Simulation summary

Compound	Case	Functional	Bader charge of the La atom [e]	Total Bader charge of the ligands [e]	Outward displacement of the La atom [Å]	Length of the La atom's shortest bond to the surface [Å]	Number of the La atom's remaining bonds to the surface
LaCl3(10-10) surface	top La atom (originally bonded to 8 Cl) carrying 1 dmpe (dmpe = 1,2-bis(dimethylphosphino)ethane), lateral cell area of 1.96 nm²	r2SCAN+rVV10	2.10	0.23	0.15	2.90	8